Calculations on NiLaSi₂ [Cmcm, No. 63] with phonons alone in r²SCAN, at 300 K yield an electronic mean free path ℓ at T = 300 K of 6.9 nm and a ρph(300 K) of 23.59 μΩ-cm.

With the Boltzmann equation for a metal (on r²SCAN's electron-phonon coupling, with PBEsol's spin-orbit correction), we obtain for TaNiB [Cmcm] an electronic mean free path ℓ at T = 300 K of 9.2 nm, a ρph(300 K) of 21.93 μΩ-cm, a r2SCAN resistivity of a square wire of width 8 nm at 300 K, including any spin-orbit correction of 26.1 μΩ-cm, a r2SCAN Drude scattering time τ of electrons at 300 K, including any SOC correction of 18.6 fs, a ρ_max/ρ_min over directions (r2SCAN, SOC-corrected where applicable) of 5.22 and a lowest principal value of ρe-ph at 300 K from r2SCAN with any correction for spin-orbit interaction of 14.09 μΩ-cm.

Calculations on Mn5Si3-type Zr₅Si₃ [P6₃/mcm, No. 193] with phonons alone in r²SCAN, at 300 K yield an electronic mean free path ℓ at T = 300 K of 6.99 nm and an intrinsic (phonon-limited) resistivity ρe-ph at T = 300 K (r²SCAN plus SOC correction, if any) of 38.58 μΩ-cm.

Calculations on IrLaAs [I4₁md, No. 109] with phonons alone in PBEsol, at 300 K yield an electronic mean free path ℓ at T = 300 K of 1.8 nm.

With phonons alone in r²SCAN, at 300 K, we obtain for ZrVP [Pnma] an electronic mean free path ℓ at T = 300 K of 5.9 nm and a ρph(300 K) of 42.70 μΩ-cm.

With phonons alone in PBEsol, at 300 K, we obtain for Ga₄Cu₂Li [P4/mmm, No. 123] an electronic mean free path ℓ at T = 300 K of 12.9 nm.

Calculations on InTi₂C [P6₃/mmc, No. 194] with phonons alone in PBEsol, at 300 K yield an electronic mean free path ℓ at T = 300 K of 18.8 nm.

With phonons alone in PBEsol, at 300 K, we obtain for Ti₂HfO [Cmmm, No. 65] an electronic mean free path ℓ at T = 300 K of 7.3 nm.

Calculations on A15 GaMo₃ [Pm-3n, No. 223] with phonons alone in r²SCAN, at 300 K yield an electronic mean free path ℓ at T = 300 K of 5.5 nm and a ρph(300 K) of 25.57 μΩ-cm.

Calculations on Ba2CuGeSi2 [Fmmm] with phonons alone in PBEsol, at 300 K yield an electronic mean free path ℓ at T = 300 K of 4.8 nm.

With phonons alone in r²SCAN, at 300 K, we obtain for InPdY [P-62m, No. 189] an electronic mean free path ℓ at T = 300 K of 4.42 nm and an intrinsic (phonon-limited) resistivity ρe-ph at T = 300 K (r²SCAN plus SOC correction, if any) of 49.95 μΩ-cm.

Calculations on MoTaB₂ [Amm2, No. 38] with the Boltzmann equation for a metal (on r²SCAN's electron-phonon coupling, with PBEsol's spin-orbit correction) yield an electronic mean free path ℓ at T = 300 K of 6.9 nm, a ρph(300 K) of 15.56 μΩ-cm, a r2SCAN resistivity of a square wire of width 8 nm at 300 K, including any spin-orbit correction of 22.9 μΩ-cm, a r2SCAN Drude scattering time τ of electrons at 300 K, including any SOC correction of 9.0 fs, a ρ_max/ρ_min over directions (r2SCAN, SOC-corrected where applicable) of 1.62 and a lowest principal value of ρe-ph at 300 K from r2SCAN with any correction for spin-orbit interaction of 13.19 μΩ-cm.

With the Boltzmann equation for a metal (on r²SCAN's electron-phonon coupling, with PBEsol's spin-orbit correction), we obtain for Hf₃MgN₄ [Pm-3m, No. 221] an electronic mean free path ℓ at T = 300 K of 7.9 nm, a ρph(300 K) of 16.50 μΩ-cm, a r2SCAN resistivity of a square wire of width 8 nm at 300 K, including any spin-orbit correction of 25.0 μΩ-cm, a r2SCAN Drude scattering time τ of electrons at 300 K, including any SOC correction of 6.6 fs, a ρ_max/ρ_min over directions (r2SCAN, SOC-corrected where applicable) of 1.00 and a lowest principal value of ρe-ph at 300 K from r2SCAN with any correction for spin-orbit interaction of 16.50 μΩ-cm.

Calculations on ordered TiSb₀.₅P₀.₅ [P6₃/mmc, No. 194] with the Boltzmann equation for a metal (on r²SCAN's electron-phonon coupling, with PBEsol's spin-orbit correction) yield an electronic mean free path ℓ at T = 300 K of 11.3 nm, a ρph(300 K) of 34.81 μΩ-cm, a r2SCAN resistivity of a square wire of width 8 nm at 300 K, including any spin-orbit correction of 76.5 μΩ-cm, a r2SCAN Drude scattering time τ of electrons at 300 K, including any SOC correction of 30.2 fs, a ρ_max/ρ_min over directions (r2SCAN, SOC-corrected where applicable) of 1.08 and a lowest principal value of ρe-ph at 300 K from r2SCAN with any correction for spin-orbit interaction of 33.00 μΩ-cm.

With phonons alone in PBEsol, at 300 K, we obtain for Ti₂CN [R-3m, No. 166] an electronic mean free path ℓ at T = 300 K of 7.7 nm.

Calculations on Ru₈Mo [I4/mmm, No. 139] with phonons alone in r²SCAN, at 300 K yield an electronic mean free path ℓ at T = 300 K of 2.6 nm and a ρph(300 K) of 25.88 μΩ-cm.

With the Boltzmann equation for a metal (on r²SCAN's electron-phonon coupling, with PBEsol's spin-orbit correction), we obtain for ThHfN2 [R-3m] an electronic mean free path ℓ at T = 300 K of 15.2 nm, a ρph(300 K) of 11.97 μΩ-cm, a r2SCAN resistivity of a square wire of width 8 nm at 300 K, including any spin-orbit correction of 26.3 μΩ-cm, a r2SCAN Drude scattering time τ of electrons at 300 K, including any SOC correction of 17.7 fs, a ρ_max/ρ_min over directions (r2SCAN, SOC-corrected where applicable) of 1.69 and a lowest principal value of ρe-ph at 300 K from r2SCAN with any correction for spin-orbit interaction of 10.35 μΩ-cm.

Experiment gives Ti2AlC (P63/mmc) a resistivity of 36 μΩ cm (211 MAX phase, 300 K). Calculations on Ti2AlC MAX phase [P63/mmc] with phonons alone in r²SCAN, at 300 K yield an electronic mean free path ℓ at T = 300 K of 15.7 nm and a ρph(300 K) of 11.14 μΩ-cm.

Calculations on Ti₃N₂ [R-3c, No. 167] with phonons alone in r²SCAN, at 300 K yield an electronic mean free path ℓ at T = 300 K of 4.9 nm and a ρph(300 K) of 44.70 μΩ-cm.

With phonons alone in PBEsol, at 300 K, we obtain for Sc₄SiSe₃ [I4/mmm, No. 139] an electronic mean free path ℓ at T = 300 K of 7.6 nm.

With phonons alone in PBEsol, at 300 K, we obtain for SnSc₃N₂ [P6₃/mmc, No. 194] an electronic mean free path ℓ at T = 300 K of 17.3 nm.

Calculations on InTi₂N MAX phase with phonons alone in r²SCAN, at 300 K yield an electronic mean free path ℓ at T = 300 K of 6.67 nm.

When Zr0.5Nb0.5C (alloy, Fm-3m) is measured, the resistivity is 68 μΩ cm (before irradiation). With phonons alone in r²SCAN, at 300 K, we obtain for ZrNbC2 [R-3m] an electronic mean free path ℓ at T = 300 K of 5.0 nm and a ρph(300 K) of 22.75 μΩ-cm.

Calculations on La3S4 [I-43d] with phonons alone in PBEsol, at 300 K yield an electronic mean free path ℓ at T = 300 K of 1.2 nm.